Simulation summary

GGA-PBEsol gives the (010) surface of Sc5HfZn6 (space group Cmmm) (20.9 Å film) an E$_{surf}$ of 1.49 J/m2.